A (11-20) film of LaFe2Si (about 8 Å thick (on the ordered crystal's own axes), with Ni for the outermost Fe) was studied in GGA-PBEsol, where its near-Fermi-level density of states (DOS, window half-width ≈ 0.2 eV) equals 1.043 states/eV per atom, its spin polarisation of the electronic states near the Fermi level equals -20.94 % and its highest spin moment of any atom equals 1.483 μB. Within HSE, the (100) surface of FeCo8 (I4/mmm) (14.8 Å film) (remark: doubtful: the run may have ended in a false, metastable or unconverged electronic or spin state) is found to have a near-Fermi-level density of states (DOS, window half-width ≈ 0.2 eV) of 0.261 states/eV per atom, a spin polarisation of the electronic states near the Fermi level of -6.23 % and a highest spin moment of any atom of 3.289 μB. Within r²SCAN, a (100) film of MgScHf (about 8 Å thick, with In for the outermost Mg) is found to have a near-Fermi-level density of states (DOS, window half-width ≈ 0.2 eV) of 1.063 states/eV per atom. Within vdW-DF2, the (110) surface plane of BaPt$_{2}$Sb$_{2}$ (C2/m, #12) (19.1 Å film) is found to have a near-Fermi-level density of states (DOS, window half-width ≈ 0.2 eV) of 0.525 states/eV per atom. Within r²SCAN, the (100) surface plane of YNiGe$_{3}$ (Cmmm, #65) (8.1 Å film) is found to have a near-Fermi-level density of states (DOS, window half-width ≈ 0.2 eV) of 0.467 states/eV per atom. Within r²SCAN, the (0001) surface plane of hexagonal ZrPt$_{3}$ (20.8 Å film) is found to have a near-Fermi-level density of states (DOS, window half-width ≈ 0.2 eV) of 0.278 states/eV per atom. Within LDA, the (100) surface plane of ZrCuGeAs (P4/nmm, #129) (9.2 Å film) is found to have a near-Fermi-level density of states (DOS, window half-width ≈ 0.2 eV) of 0.417 states/eV per atom. Within LDA, Np2Rh2In (P4/mbm) is found to have a near-Fermi-level density of states (DOS, window half-width ≈ 0.2 eV) of 2.768 states/eV per atom, a spin polarisation of the electronic states near the Fermi level of 74.71 % and a highest spin moment of any atom of 3.048 μB. TaMoSi (Ima2, #46) was studied in BEEF-vdW, where its near-Fermi-level density of states (DOS, window half-width ≈ 0.2 eV) equals 0.787 states/eV per atom. The (100) surface plane of CaAuBi$_{2}$ (I4/mmm, #139) (11.7 Å film) was studied in HSE, where its near-Fermi-level density of states (DOS, window half-width ≈ 0.2 eV) equals 0.386 states/eV per atom. Within HISS, the (100) surface plane of CaMnIrGe$_{2}$ (I$\bar{4}$m2, #119) (6.0 Å film) is found to have a near-Fermi-level density of states (DOS, window half-width ≈ 0.2 eV) of 0.290 states/eV per atom, a spin polarisation of the electronic states near the Fermi level of 10.26 % and a highest spin moment of any atom of 4.185 μB. Within GGA-PBEsol, the (10$\bar{1}$0) surface plane of Ca$_{2}$Pd$_{4}$InSn (P$\bar{3}$m1, #164) (3.9 Å film) (remark: doubtful) is found to have a near-Fermi-level density of states (DOS, window half-width ≈ 0.2 eV) of 0.679 states/eV per atom. The (010) surface plane of Mg$_{4}$La$_{2}$PtAg (Amm2, #38) (8.8 Å film) was studied in r²SCAN, where its near-Fermi-level density of states (DOS, window half-width ≈ 0.2 eV) equals 0.677 states/eV per atom. Within GGA-PBEsol, the (001) surface plane of NaCl-type PuSb (6.2 Å film) is found to have a near-Fermi-level density of states (DOS, window half-width ≈ 0.2 eV) of 5.059 states/eV per atom, a spin polarisation of the electronic states near the Fermi level of 96.61 % and a highest spin moment of any atom of 4.949 μB. A (11$\bar{2}$0) surface slab of ordered YAs$_{0.5}$Sb$_{0.5}$ (about 8 Å thick (on the ordered crystal's own axes), with La for the outermost Y) was studied in LDA, where its near-Fermi-level density of states (DOS, window half-width ≈ 0.2 eV) equals 0.222 states/eV per atom. A (100) film of HfTaSi (about 11 Å thick (on the ordered crystal's own axes)) was studied in BEEF-vdW, where its near-Fermi-level density of states (DOS, window half-width ≈ 0.2 eV) equals 0.711 states/eV per atom. Within HSE, the (11$\bar{2}$0) surface plane of YGa$_{3}$Al$_{2}$ (P$\bar{3}$m1, #164) (9.0 Å film) (remark: doubtful) is found to have a near-Fermi-level density of states (DOS, window half-width ≈ 0.2 eV) of 0.511 states/eV per atom. Within SCAN+rVV10, the (110) surface plane of RuIr$_{4}$ (I4/m, #87) (4.3 Å film) is found to have a near-Fermi-level density of states (DOS, window half-width ≈ 0.2 eV) of 1.892 states/eV per atom. Within r2SCAN+SOC, the (010) surface of Ta3Nb2VC6 (C2/m) (14.0 Å film) is found to have a near-Fermi-level density of states (DOS, window half-width ≈ 0.2 eV) of 0.432 states/eV per atom. The (11$\bar{2}$0) surface plane of HfAuAl (P$\bar{6}$m2, #187) (4.4 Å film) was studied in LDA+SOC, where its near-Fermi-level density of states (DOS, window half-width ≈ 0.2 eV) equals 0.968 states/eV per atom. Within GGA-PBEsol, a 2D slab of TaCoTe$_{5}$ (Cmcm, #63) (1 layer) is found to have a near-Fermi-level density of states (DOS, window half-width ≈ 0.2 eV) of 0.607 states/eV per atom. Within r2SCAN+rVV10, Sc$_{5}$SbTe$_{4}$ (I4/m, #87) is found to have a near-Fermi-level density of states (DOS, window half-width ≈ 0.2 eV) of 0.671 states/eV per atom. The (110) surface plane of ZrTa$_{5}$Nb$_{4}$ (P4/mmm, #123) (9.3 Å film) was studied in GGA-PBEsol, where its near-Fermi-level density of states (DOS, window half-width ≈ 0.2 eV) equals 1.358 states/eV per atom. Within optB86b-vdW, a 2D slab of Hf$_{3}$Se$_{2}$ (I4/mmm, #139) (2 layers) is found to have a near-Fermi-level density of states (DOS, window half-width ≈ 0.2 eV) of 0.311 states/eV per atom.